Calculated properties

Formula & Space group & Case & Method & Remark & Result \\
\hline
Sr2HfSnS6 & P4/mmm & at 2.5 GPa & rSCAN & doubtful & density of states within about 0.2 eV of the Fermi level 0.059 states/eV per atom \\
orthorhombic Ta$_{2}$ZnSi & Pmmm & - & PBE & - & density of states within about 0.2 eV of the Fermi level 0.457 states/eV per atom \\
rhombohedral ordered Ga$_{0.5}$Al$_{0.5}$ & R$\bar{3}$m & - & PBE & - & density of states within about 0.2 eV of the Fermi level 0.411 states/eV per atom; mean Fermi velocity 13.95 10⁵ m/s \\
Bi1 F4 K1 & Cmmm & - & RPBE & - & volume 21.3 Å³/atom \\
monoclinic ordered Si$_{0.5}$Ge$_{2.5}$N$_{4}$ & Pm & biaxially strained by +2.4% in the (001) plane & PBEsol & - & volume 12.5 Å³/atom \\
orthorhombic Ga$_{2}$BP$_{3}$ & Imm2 & - & HSE06@PBE & - & calculated smallest direct gap 1.907 eV \\
trigonal ordered PbGe$_{0.5}$Sn$_{0.5}$ & P3m1 & - & PET-MAD-S 1.6 (machine-learned potential) & - & volume 35.3 Å³/atom \\
monoclinic Li$_{5}$SbO$_{5}$ & C2/m & - & PBEsol & - & shortest distance from Li to its first shell of neighbours 1.942 Å; longest distance from Li to its first shell of neighbours 2.225 Å \\
monoclinic TiWGe$_{2}$Si$_{2}$ & C2 & - & r²SCAN & - & volume 14.6 Å³/atom \\
ZnSnN2 & R-3m & - & TPSS & - & volume 11.4 Å³/atom \\
tetragonal YCoGa$_{5}$ & P4/mmm & under 6 GPa pressure & PET-MAD-S 1.6 (machine-learned potential) & - & volume 15.9 Å³/atom \\
monoclinic LaAs$_{3}$O$_{8}$ & Cm & - & PBEsol & - & mean electron effective mass 1.35 m_e \\
HfSe$_{2}$ & - & two-dimensional crystal & LDA & - & ionization energy 5.57 eV \\
WMo & Cmme & -0.8% biaxial strain in the (001) plane & SevenNet-0 (machine-learned potential) & - & lowest optical phonon at the zone centre (negative if imaginary) 59.72 cm⁻¹ \\
monoclinic ordered AlTe$_{0.25}$Se$_{0.375}$S$_{0.375}$ & Cm & - & rev-vdW-DF2 & - & volume 25.5 Å³/atom \\
body-centered cubic Ta & - & - & PBEsol & - & density of states within about 0.2 eV of the Fermi level 1.333 states/eV per atom; mean Fermi velocity 6.043 10⁵ m/s \\